Computed values

HSE06 on r2SCAN geometries run on amorphous InGaZnO4 of low density (4.75 g/cm³), O atom (bonded to 1 In and 2 Ga at 1.83 to 2.16 Å), defect-free, quenched sample 3 (remark: such values missed their lab check; a learned potential made the glass) finished: oxygen-17 quadrupolar coupling C_Q = 6.16 MHz
LAK on r2SCAN geometries run on a-InGaO (In:Ga = 3:1), O atom (bonded to 2 In and 1 Ga; to 3 In and 1 Ga without the defect; 2.48 Å from the defect) at an O vacancy (charge +2; the missing O was bonded to 4 In; nearest metals In at 2.0 Å, In at 2.2 Å, In at 2.3 Å, In at 3.0 Å and Ga at 3.2 Å) (remark: such values missed their lab check; a learned potential made the glass) finished: oxygen-17 quadrupolar coupling C_Q = 3.61 MHz